Calculated properties

We ran r2SCAN meta-GGA on Fe2Zn [Cmcm, No. 63] and found that its density of states at the Fermi level is 0.42 per eV per atom.
We ran r2SCAN meta-GGA on Ti8Se3 [C2/m, No. 12] and found that its density of states at the Fermi level is 0.65 per eV per atom.
We ran r2SCAN meta-GGA on CoPd5Pt6 [Immm, No. 71] and found that its density of states at the Fermi level is 1.15 per eV per atom.
When Ba5IrBi2 [Pnma, No. 62] is calculated with r2SCAN+rVV10, the density of states at the Fermi level is 0.20 per eV per atom.
When ZnGaAl5 [P4/mmm, No. 123] is calculated with r2SCAN meta-GGA, the density of states at the Fermi level is 0.37 per eV per atom.
When Mg2CuAg [P4/mmm, No. 123] is calculated with r2SCAN meta-GGA, the density of states at the Fermi level is 0.27 per eV per atom.
We ran r2SCAN meta-GGA on HfV2Ga4 [I4/mmm, No. 139] and found that its density of states at the Fermi level is 0.17 per eV per atom.
When K5Np3O12 [P-62m, No. 189] is calculated with r2SCAN+U, the density of states at the Fermi level is 0.71 per eV per atom.